Computed values

r²SCAN+rVV10 predicts that a free-standing HfO2 slab (parent phase: monoclinic P21/c, orientation: (110), cation layers: 8) (2 O replaced by 2 F apiece on each surface per 38 Å² cell) (remark: not checked against measurements; the k-mesh can miss a band edge) has a bulk-referenced electron affinity (average of the two surfaces) of 5.28 eV.
one-shot HSE06 on r²SCAN+rVV10 orbitals and geometries gives an unsupported (001) thin film of I41/amd anatase TiO2 with a thickness of 6 metal-atom layers (under -2% biaxial strain, clean surfaces) (remark: not checked against measurements; one-shot gaps come out too wide in this compound; the k-mesh can miss a band edge) an average electron affinity (EA) of the top and bottom surfaces of 3.75 eV and a theoretical Eg (counting any surface states) of 3.96 eV.